Within HSE, the (100) surface of Zn5STe4 (space group Imm2) (6.3 Å film) is found to have a calculated min. direct gap of 2.733 eV.

A (100) slab of RbMgAgTe2 (space group I-4m2) (9.0 Å thick) was studied in HSE (remark: doubtful: the cells may differ in a second way, such as a distortion that only some of them made, so their differences needn't come from the stated change), where its calculated min. direct gap equals 2.167 eV.